Calculated properties

At the PBEsol level, Fe substituting for Ge (6-fold site) in titanite-type CaGe2O5 (C2/c) (1 in 8) shows a net spin moment of the cell of 4 μB and a largest spin moment on one atom of 2.956 μB.

According to HSE06, the Te_Sb defect (site 1 of 2) in monoclinic Al5As3Sb2 (Cm) (substitution level 1/6) has a theoretical widest gap near the Fermi level of 1.699 eV and a theoretical gap between filled and empty levels of 0.000 eV.

At the SevenNet-l3i5 (machine-learned potential) level, In2Sb4O8BrCl (I4/mmm) shows a formation energy of -1.32 eV per atom.

According to r2SCAN+SOC, the Ag_Cu defect (site 2 of 2) in tetragonal Cu3SbTe4 (I-42m) (substitution level 1/12) (remark: doubtful: it includes the strain energy of another functional's geometry) has a substitution energy of 0.18 eV.

According to PBEsol, triclinic Zn4HgSeTe4 (P1) has a volume of 27.9 Å³ per atom.

At the PBEsol level, cubic Ti4MnSe8 (F-43m) shows a bulk modulus of 54 GPa.

At the HSE03 level, WAlO4 (C2/m) shows a theoretical band gap of 2.09 eV.

According to PBEsol, a (10-10)-oriented rhombohedral La2Sc surface (R32) (slab thickness = 5.3 Å) has a surface energy of 0.95 J/m².